RuAl (space group Pm-3m), in compression along [110], other stresses relaxed
functional: DFT (r2SCAN)
remark: run without spin, though a magnetic state lies lower at the highest stress; past the first instability in r2SCAN
length of the most stretched Ru–Ru bond at 12% compressive strain: 3.194 Å
length of the most stretched Ru–Ru bond at 14% compressive strain: 3.252 Å
length of the most stretched Ru–Ru bond at 15% compressive strain: 3.284 Å
length of the most stretched Ru–Ru bond at 16% compressive strain: 3.321 Å

Ru (ruthenium) (space group P63/mmc, hexagonal), tensile axis ∥ [0001], all other σij = 0
functional: DFT (r2SCAN)
remark: past the first instability in r2SCAN
separation of the neighboring ruthenium atoms pulled apart most under tensile loading to 7.5% strain: 2.760 Å
separation of the neighboring ruthenium atoms pulled apart most under tensile loading to 10% strain: 2.801 Å
separation of the neighboring ruthenium atoms pulled apart most under tensile loading to 12.5% strain: 2.843 Å
separation of the neighboring ruthenium atoms pulled apart most under tensile loading to 15% strain: 2.885 Å
separation of the neighboring ruthenium atoms pulled apart most under tensile loading to 17.5% strain: 2.927 Å
separation of the neighboring ruthenium atoms pulled apart most under tensile loading to 20% strain: 2.969 Å